Computed values

| compound | space group | theory | remark | enthalpy of formation [eV atom⁻¹] |
|---|---|---|---|---|
| TiMo2Cu | F-43m | MACE-MPA-0 (machine-learned potential) | - | 0.05 |
| tetragonal intermetallic Hf3Ni2Cu | No. 123 | optB86b-vdW | - | -0.33 |
| HfRu2P2 | I4/mmm | LAK | doubtful: it includes the strain energy of another functional's geometry | -0.80 |
| rhombohedral K5NCl2 | No. 166 | PET-MAD-S 1.6 (machine-learned potential) | - | -0.92 |
| rhombohedral potassium copper arsenide (K3Cu3As2) | No. 166 | DFT (LDA) | - | -0.30 |
| orthorhombic intermetallic AuAg4 | No. 71 | MACE-MPA-0 (machine-learned potential) | - | -0.03 |
| trigonal ordered BeHg0.5Zn0.5S2 | No. 156 | DFT-HSE06 | - | -0.78 |
| Cs2KRhCl6 | Fm-3m | revTPSS | doubtful: it includes the strain energy of another functional's geometry | -1.51 |
| trigonal hafnium tantalum tungsten nitride (Hf2TaW2N5) | No. 156 | DFT-PBEsol | - | -1.00 |
| orthorhombic intermetallic LuPd | No. 63 | AM05 | - | -0.87 |
| hexagonal ordered TiPdIn0.5Ga0.5 | No. 187 | OFR2 | doubtful: it includes the strain energy of another functional's geometry | -0.53 |
| rhombohedral CaAgTeI | No. 166 | rVV10 | - | -1.15 |
| monoclinic beryllium tin zinc telluride (BeSn2ZnTe4) | No. 12 | r2SCAN+SOC | doubtful: it includes the strain energy of another functional's geometry | -0.11 |
| tetragonal magnesium aluminum sulfide (MgAl2S4) | No. 111 | DFT-PBEsol | - | -1.18 |
| monoclinic ordered CaAl0.5In1.5O4 | No. 6 | MACE-MPA-0 (machine-learned potential) | - | -2.31 |
| orthorhombic ordered Mg0.4Zn0.6Se0.8Te0.2 | No. 44 | DFT-r2SCAN | - | -1.00 |
| orthorhombic barium yttrium silver selenide (BaYAgSe3) | No. 63 | DFT-r2SCAN | - | -1.81 |
| LiZnAsO4 | I-4 | AM05 | - | -1.47 |
| CaTi2O5 | Pmmn | WC | - | -3.37 |
| ScInN2 | R3m | DFT-PBEsol | - | -0.84 |
| monoclinic cesium potassium cadmium fluoride (Cs2KCdF6) | No. 12 | DFT-r2SCAN | doubtful | -2.55 |
| SrAl2Te2Se2 | Pnc2 | r2SCAN+D4 | doubtful: it includes the strain energy of another functional's geometry | -1.21 |
| Ta2Nb2W4B3C | Cm | DFT-HSE06 | - | -0.37 |
| tetragonal SiGe13 | No. 119 | DFT (LDA) | doubtful: it includes the strain energy of another functional's geometry | 0.01 |